Calculated properties

CaHgPH (P63mc) was studied in DFT-PBEsol, where its hole eff. mass (directional harmonic avg.) equals 0.388 mₑ.
Within DFT-PBEsol, the Y-Zn-In compound Y$_2$Zn$_2$In (#127) is found to have an atomic volume of 21.8 Å³ per atom.
AgCuHgSiSe$_4$ (#82) was studied in PBEsol+D3(BJ) (remark: doubtful: it includes the strain energy of another functional's geometry), where its formation energy from the elements equals -0.17 eV per atom.
Within DFT-HSE06, BeHgZn3Se5 (C222) (C2 order with 40% unlike pairs) (remark: doubtful: a label or description may not fit the structure that was computed) is found to have a theoretical band gap of 2.00 eV.
Within DFT-PBEsol, HfTa$_2$Se$_4$ (hafnium tantalum selenide) (#12) is found to have an atomic volume of 19.9 Å³ per atom.
BiTe (bismuth telluride) (#216) was studied in rSCAN, where its theoretical band gap equals 0.00 eV.
Co$_4$Al$_3$Si (cobalt aluminum silicide) (#146) was studied in DFT-HSE06, where its N(E) within ~0.2 eV of E$_F$ equals 0.402 states/eV per atom, its G$_H$ equals 113.1 GPa, its VRH-averaged elastic modulus E equals 284.6 GPa, its elastic stiffness constant C$_{11}$ equals 350.5 GPa, its elastic stiffness constant C$_{12}$ equals 125.5 GPa and its elastic stiffness constant C$_{13}$ equals 107.2 GPa.
the Co-Pt compound CoPt$_7$ (#225) (spins ferromagnetic) was studied in DFT-r2SCAN (remark: doubtful), where its magnetic moment equals 0.55 μB/atom.
In$_3$Sc$_2$P$_5$ (indium scandium phosphide) (#166) was studied in DFT-PBEsol, where its N(E) within ~0.2 eV of E$_F$ equals 0.224 states/eV per atom.
Within vdW-DF2, Fe2PtAl3 (P4/mmm) is found to have a magnetic moment of 0.00 μB/atom.
Within PBEsol+DMFT, Mn$_4$NiC$_2$As (#187) (-0.8% biaxial strain in the (11-20) plane) is found to have a max. long-lived d moment (PM state) of 1.867 μ_B and a maximum instantaneous local moment of a d shell of 2.546 μ_B.
VNi$_7$Ge$_2$ (vanadium nickel germanide) (#139) was studied in DFT-HSE06, where its theoretical band gap equals 0.00 eV.